Calculations on C4 Ta1 Zr4 (space group I4/m) with GGA-PBEsol yield a logarithmic mean energy of the phonons that couple of 29.8 meV, a London penetration depth without defects of 66 nm, a coherence length without defects of 102 nm, a spread of the superconducting gap over the Fermi surface of 82 % and a product of λ and the phonons' mean square energy of 991 meV².

With r²SCAN, we obtain for Ni2 Sc2 Zn1 (space group P4/m) (spin-orbit: if heavy) a logarithmic mean energy of the phonons that couple of 13.5 meV, a London penetration depth without defects in r2SCAN, with any correction for spin-orbit coupling of 62 nm, a coherence length without defects in r2SCAN, with any correction for spin-orbit coupling of 251 nm, a spread of the superconducting gap over the Fermi surface in r2SCAN, with any correction for spin-orbit coupling of 33 % and a product of λ and the phonons' mean square energy in r2SCAN, with any correction for spin-orbit coupling of 151 meV².

With GGA-PBEsol, we obtain for B1 Hf2 Ir6 (space group Fm3̄m) a logarithmic mean energy of the phonons that couple of 17.2 meV and a product of λ and the phonons' mean square energy of 97 meV².

Calculations on Er2NiS (space group R-3m) (spin-orbit: if heavy) with r²SCAN yield a logarithmic mean energy of the phonons that couple of 5.52 meV, a London penetration depth without defects in r2SCAN, with any correction for spin-orbit coupling of 80 nm, a coherence length without defects in r2SCAN, with any correction for spin-orbit coupling of 111 nm, a spread of the superconducting gap over the Fermi surface in r2SCAN, with any correction for spin-orbit coupling of 52 % and a product of λ and the phonons' mean square energy in r2SCAN, with any correction for spin-orbit coupling of 79 meV².